First-principles data

One NH3 molecule in a-TiSi<sub>2</sub>O<sub>6</sub> (at one cell's lowest site, centred 2.3 Å from the nearest atom of the undisturbed glass, closest contact H to O 1.78 Å, at rest) was studied in r²SCAN+rVV10 (remark: a learned potential made the glass; bonds of the glass change; counted from a lower form of the glass), where its rigid-host harmonic frequency ω of guest mode 7 (in descending order of frequency) equals 700 cm^-1, its rigid-host harmonic frequency ω of guest mode 8 (in descending order of frequency) equals 670 cm^-1, its rigid-host harmonic frequency ω of guest mode 9 (in descending order of frequency) equals 410 cm^-1, its rigid-host harmonic frequency ω of guest mode 10 (in descending order of frequency) equals 300 cm^-1, its rigid-host harmonic frequency ω of guest mode 11 (in descending order of frequency) equals 210 cm^-1 and its rigid-host harmonic frequency ω of guest mode 12 (in descending order of frequency) equals 180 cm^-1.
Within ωB97M-V/SMD//B3LYP-D4, Si-Cl bond breaking on halogen-etched silicon with H2O as the attacking species (Si(SiH<sub>3</sub>)<sub>3</sub>-Cl cluster, aq.) (2 further explicit waters, in pure water, associative path) (remark: this method missed its lab check; no saddle was found, so a constrained structure stands in for it) is found to have an electronic energy ΔE of the first TS (formation of the silicon-oxygen bond) with the isolated reactants as zero of -21.7 kJ mol⁻¹.
Within DD-RSH-CAM, a substitutional Be impurity at the Al site (BeAl) in Al<sub>7</sub>GaN<sub>8</sub> in Cm (an ordered alloy, on the 4b site with 4 N neighbours at a mean 1.89 Å) (remark: this method missed its lab check) is found to have a (0/+) level relative to the valence band maximum of 0.32 eV and a (0/+) level's depth below the conduction band minimum of 5.66 eV.
A Sc–Zr defect pair (ScAl–ZrAl) in wurtzite aluminium nitride (charge -1, spin 1, about Cs symmetry, nucleus: Al with 4 N at 1.84 to 1.90 Å, 3.19 Å from the atom with the most spin, mean of 2 alike) was studied in r²SCAN on HSE06 geometries, where its ²⁷Al quadrupolar coupling constant equals -2.91 MHz and its Voronoi spin population of the atom equals 0.006 electrons.